Computed values

| crystal | space group | case | theory | remark | result |
|---|---|---|---|---|---|
| GdTl₉Te₆ | #87 | point defect Zn_Tl (9-fold site), 1/18 substitution | r²SCAN | doubtful | net spin moment of the cell 14.75 μB; largest spin moment on one atom 7.067 μB |
| CoCu₂Al₂ | #160 | point defect Si_Al (next to 9 Al and 3 Co), 1/14 substitution | GGA-PBEsol | doubtful | net spin moment of the cell 4.789 μB |
| CdGa2Se2Te2 | C2 | Sb substituting for Te, 1 in 10 | r²SCAN | - | net spin moment of the cell 1 μB; largest spin moment on one atom 0.328 μB |
| BeZn₆S₄Te₃ | #8 | point defect Cu_Zn (site 3 of 6), 1/12 substitution | r²SCAN+D4 | doubtful | net spin moment of the cell 0.250 μB; largest spin moment on one atom 0.073 μB |
| kyanite (Al₂SiO₅) | #2 | point defect Mo_Si (site 2 of 2), 1/4 substitution | r²SCAN+rVV10 | - | net spin moment of the cell 2 μB; largest spin moment on one atom 1.096 μB |
| CuZn₂P₂O₈ | #2 | point defect Hg_Zn, 1/4 substitution | r²SCAN | - | net spin moment of the cell 2 μB; largest spin moment on one atom 0.705 μB |
| GdVO4 | I41/amd | Eu substituting for Gd, 1 in 6 | BEEF-vdW | - | net spin moment of the cell 41 μB; largest spin moment on one atom 6.759 μB |
| chalcopyrite ZnSiP2 | I-42d | Sb substituting for Zn, 1 in 10 | GGA-PBEsol | doubtful | net spin moment of the cell 0.216 μB; largest spin moment on one atom 0.021 μB |
| SrY2O4 | Cmcm | Na substituting for Sr, 16.7% Na | r²SCAN+D3(BJ) | - | net spin moment of the cell 1 μB; largest spin moment on one atom 0.107 μB |
| Zn₄SSeTe₂ | #25 | neutral point defect Te_Zn (next to 2 Se and 2 Te), calculated in a cell of 32 atoms | r²SCAN | - | net spin moment of the cell 2 μB; largest spin moment on one atom 0.634 μB |
| Ba3MnGe2O8 | P-3m1 | neutral Mn-on-Ge antisite, 28-atom cell | r²SCAN | - | net spin moment of the cell 13 μB; largest spin moment on one atom 4.527 μB |
| wolframite-type scandium niobate | - | point defect In_Nb, 1/4 substitution | r²SCAN | - | net spin moment of the cell 2 μB; largest spin moment on one atom 0.715 μB |